First-principles data

formula & system & method & remark & absolute IR intensity A per cell (E-field perpendicular to the surface) [km/mol] \\
\hline
(101) surface of α-cristobalite SiO₂ with 4.9 Q³ silanols/nm² & band of the Si-O stretch of OH bonded to Si (mixed with the motion of the slab's own bonds; bend of OH bonded to Si; the higher in wavenumber of 2 such; 5 modes per cell) at the reacting site before the step Sn-O-H* + HfCl4 → Sn-O-HfCl3* + HCl (earlier: SnCl4 binds at O-H and loses Cl as HCl, then H2O replaces the grafted group's Cl with OH, releasing HCl (three times)), cell area 1.6 nm² & rev-vdW-DF2 & not checked against measurements & 140 \\